First-principles data

According to DFT (r2SCAN), orthorhombic LiO2 has a bulk modulus of 54 GPa.

At the DFT (r2SCAN) level, TaEuO2N (Pmma, No. 51) shows a bulk modulus of 205 GPa.

According to r²SCAN+U, VCaCs2F6 (Fm-3m, No. 225) has a bulk modulus of 64 GPa.

At the DFT (r2SCAN) level, InCuPdZr (F-43m, No. 216) shows a bulk modulus of 141 GPa.

At the r²SCAN+rVV10 level, CuMgScS3 (R3m) shows a bulk modulus of 85 GPa.

According to DFT (PBE), MnP-type ZrTe (Pnma, No. 62) has a bulk modulus of 88 GPa.

At the DFT (r2SCAN) level, TiUNa2O6 (P2_1/c, No. 14) shows a bulk modulus of 114 GPa.

According to DFT (r2SCAN), ZnYSi (P-6m2, No. 187) has a bulk modulus of 92 GPa.

At the DFT (PBE) level, In5Ag7Tm4 (P-43m, No. 215) shows a bulk modulus of 76 GPa.

At the DFT (r2SCAN) level, InNbOs2 (Fm-3m, No. 225) shows a bulk modulus of 258 GPa.

According to r²SCAN+rVV10, IrSi3As3 (Cm, No. 8) has a bulk modulus of 125 GPa.

According to DFT (r2SCAN), Zr3TaC2N2 (R-3m) has a bulk modulus of 271 GPa.